Simulation summary

Formula; System; Functional; Remark; Result
amorphous Ga2O3; "O atom (bonded to 3 Ga; 2.75 Å from the defect) at interstitial H (charge +1; as a hydroxyl; nearest metals Ga at 2.4 Å, Ga at 2.4 Å, Ga at 2.5 Å, Ga at 2.5 Å and Ga at 2.6 Å)"; r2SCAN; "not checked against measurements; a learned potential made the glass; without the cell's charged background, about 0.2 eV higher per unit of positive charge; with the core hole its sign may differ"; "initial-state O 1s core-level shift (CLS) from the mean O binding energy in the defect-free film 0.04 eV; initial-state O 1s core-level shift (CLS) from the same atom's binding energy in the pristine structure 0.21 eV"
amorphous mixed oxide of indium, gallium and zinc in the atomic proportions 2:3:1; "In atom (with a share of the trapped electrons; neighbours O at 2.08, 2.12, 2.12 and 2.36 Å; nearest metal Zn at 2.53 Å; 2.2 Å from the defect) at an O vacancy with one H 2.9 Å away (charge -1; as H on metal; the missing O was bonded to 2 In and 2 Ga; the metals nearest to the vacant site are Zn at 0.9 Å, In at 2.2 Å, In at 2.4 Å, Ga at 2.6 Å and Zn at 3.4 Å)"; r2SCAN ΔSCF; "not checked against measurements; a learned potential made the glass; metals trap two of the electrons, and in HSE06 such forms are almost never as stable as charge +1; without the cell's charged background, about 0.2 eV higher per unit of positive charge"; In 3d XPS binding energy shift vs. the mean over In atoms in the defect-free film -0.52 eV
P42/nmc-phase HfO2 whose cation sites are 6.25% La and whose O sites are 1.56% vacant, the vacancies compensating the dopant; epitaxially strained to the (001) plane of the polar phase at -3% biaxial strain, in its own lowest-energy orientation, single Hf30La2O63 SQS; LDA; "the same calculation in r2SCAN+rVV10 missed its lab check; the tetragonal cell is distorted, and is tetragonal only on average"; energy relative to the polar orthorhombic Pca2_1 film 18.2 meV per formula unit
amorphous In-Ga-O with In:Ga = 1:1; "O atom (neighbours In at 2.05 Å (which has 4 O), In at 2.28 Å (6 O), In at 2.29 Å (6 O), In at 2.56 Å (7 O); 3.61 Å from the defect) at an O vacancy holding two H (charge 0; as two H on metals; the missing O was bonded to 3 In and 1 Ga; nearest metals In at 1.9 Å, In at 2.1 Å, Ga at 2.4 Å, In at 2.5 Å and In at 3.9 Å)"; HSE06 on r2SCAN geometries; "such values missed their lab check; a learned potential made the glass"; "C_Q(¹⁷O) -3.87 MHz; quadrupolar asymmetry 0.73"
amorphous SiO2 with 4.1 Si-CH3 per nm²; recoil ejection of Si(CH3) from the surface, kick along the outward normal to the group Si(CH3) as a whole, which has 3 Si-O bonds to the surface and whose Si lies 2.25 Å below the highest atom, 1.45 nm² cell at 0 K, one trajectory after a recoil of 30.63 eV, the departing fragment being the kicked atoms with any ligands that hung on them, less any that have broken away; r2SCAN molecular dynamics; a learned potential made the glass; "rise of the departing fragment at 4.61 fs 0.53 Å; rise of the departing fragment at 9.22 fs 1.04 Å; rise of the departing fragment at 13.86 fs 1.50 Å; rise of the departing fragment at 19.49 fs 2.02 Å; rise of the departing fragment at 25.76 fs 2.52 Å; rise of the departing fragment at 33.51 fs 3.04 Å"
sapphire (aluminium oxide); Ni interstitial, charge +3, spin 1/2, about Ci symmetry, nucleus: Al with 6 O at 1.80 to 2.12 Å, 2.85 Å from the atom with the most spin, mean of 2 alike; PBEsol on HSE06 geometries; -; "aluminum-27 nuclear quadrupole coupling eQV_zz/h 2.94 MHz; atomic spin population (Voronoi partitioning) 0.000 electrons"
polar orthorhombic (Pca21) Hf0.5Zr0.5O2 with Y on 6.25% of the cation sites and Ta on 6.25% of the cation sites; (001) epitaxial film, -2% biaxial strain, alloy modeled by one Hf14Zr14Y2Ta2O64 SQS, polarization reversal of 32 formula units along the lowest path found without constraints; LDA; "not checked against measurements; the path passes a structure below both polar states"; polarisation switching barrier 34.6 meV per formula unit
fluorinated anatase TiO2(101) surface holding 5.2 bridging and 5.2 terminal F per nm²; "surface Ti atom (bonded to 2 F and 4 O, and to O of the adsorbate; 1.5 Å below the adsorbate-free surface's top heavy atom) beside intact adsorbed MeOH, surface coverage 0.86 nm⁻²"; HSE06 ΔSCF on r2SCAN+rVV10 geometries; "its lab check passed, but had no case like this; less sure for a transition metal in a compound"; Ti 2p3/2 CLS relative to the substrate component 0.71 eV
gaseous WI; name: tungsten monoiodide; G0W0@ωB97X-D3(BJ)//ωB97X-D3(BJ); not checked against measurements; "binding energy of occupied level 1, counted from the highest, with levels of like energy grouped 7.9 eV; binding energy of occupied level 2, counted from the highest, with levels of like energy grouped 8.5 eV; binding energy of occupied level 3, counted from the highest, with levels of like energy grouped 8.8 eV; binding energy of occupied level 4, counted from the highest, with levels of like energy grouped 9.6 eV; binding energy of occupied level 5, counted from the highest, with levels of like energy grouped 10.2 eV; binding energy of occupied level 6, counted from the highest, with levels of like energy grouped 10.7 eV"
Pd segregated at the Σ9 (221)[1-10] symmetric tilt grain boundary in bcc Mo; segregation site: most compressed Mo, boundary area per solute atom = 0.89 nm²; r2SCAN; this method missed its lab check; E_seg vs. substitutional solute in bulk Mo (E_seg < 0: segregation favored) -1.51 eV
amorphous HfO2 with 6.7 F per nm²; O atom (bonded to C, and to Hf of the surface) of intact adsorbed CO2, coverage 0.84 per nm²; PBEsol ΔSCF on r2SCAN+rVV10 geometries; "not checked against measurements; one small patch, and a learned potential made the glass; the surface is metastable, as it has a lower form; a bond of the surface opens"; O 1s binding energy shift relative to O bonded to C in gas-phase CO2 -0.20 eV
H–I bond scission of HI* to H* + I* over the Si termination of Mo5Si3(110); -; harmonic transition-state theory on RPBE//rev-vdW-DF2; -; "log10 of the reverse rate constant in s⁻¹ at 300 °C, per site at unit coverages -4.7; log10 of the reactive uptake coefficient per gas-surface collision at T = 300 °C -4.6"